Computed values

According to r²SCAN, potassium strontium tin sulfide (K2SrSnS4) [I-42m] (-1.5% biaxial strain in the (001) plane) has an ε(0) of 9.1.
At the r²SCAN level, intermetallic HfAg2In [P2/m] (remark: doubtful) shows a lowest zone-centre optic mode frequency (negative when imaginary) of 37.10 cm-1.
According to HISS, scandium tin phosphide (Sc2SnP) [R-3m] (remark: without LO-TO splitting) has an ω_max(Γ) of 373 cm-1.
At the r²SCAN+D3(BJ)-ATM level, HfNb4Mo [Amm2] shows a DOS near E_F (about ±0.4 eV) of 1.117 states/eV per atom and a ΔE_mix vs. Cmmm Hf5Mo and Cmmm Nb5Mo of 38.70 meV atom⁻¹.
At the HSE level, copper cadmium aluminum sulfide (CuCdAlS3) [Cm] (-2% biaxial strain in the (001) plane) shows a computed VBM–CBM gap of 1.94 eV.
At the GGA-PBEsol level, rubidium strontium lead selenide (Rb2SrPb2Se4) [C2/m] shows a harmonic mean of the directional hole effective masses of 0.944 m_0, an arithmetic mean of the Voigt and Reuss shear moduli of 9.22 GPa, a Young's modulus (Voigt–Reuss–Hill average) of 23.87 GPa, a highest Gamma-point phonon wavenumber of the calculated cell of 176.6 cm-1, a VRH Poisson's ratio of 0.295 and a polycrystalline P-wave velocity of 2.414 km s⁻¹.
At the HSE level, Cs5H3F2 [C2/m] (remark: doubtful: it includes the strain energy of another functional's geometry) shows a formation energy of -1.19 eV atom⁻¹.
At the SevenNet-l3i5 (machine-learned potential) level, ordered Ga0.8Al0.2P0.4As0.6 [R3m] (remark: without LO-TO splitting) shows an ω_max(Γ) of 382 cm-1.
According to HSE, AgLi4NBr2 [R-3m] (on the lattice of NaLi4NBr2) (remark: without LO-TO splitting) has an ω_max(Γ) of 677 cm-1.
At the PBE0-1/3 level, tantalum selenide (Ta2Se5) [C2/c] (remark: doubtful) shows a computed minimum vertical band gap of 1.340 eV.
At the r²SCAN level, intermetallic Ni2CuAl3 [Cmmm] (at 5 GPa) shows a lowest zone-centre optic mode frequency (negative when imaginary) of 92.29 cm-1.
According to r²SCAN, cesium magnesium zinc phosphide (CsMgZn3P3) [Pmm2] has a V/N of 22.3 Å^3/atom.
At the GGA-PBEsol level, intermetallic Ag5Sn [C2] (-2% biaxial strain in the (100) plane) (remark: without LO-TO splitting) shows an ω_max(Γ) of 176 cm-1.
At the r²SCAN level, CsInH4 [F-43m] shows a computed VBM–CBM gap of 4.67 eV.
At the r²SCAN-L level, yttrium scandium aluminum silicide (YSc3Al4Si4) [Cm] shows a V/N of 17.7 Å^3/atom.
According to GLLB-SC, HfSiO4 [I41/amd] has a computed minimum vertical band gap of 9.030 eV.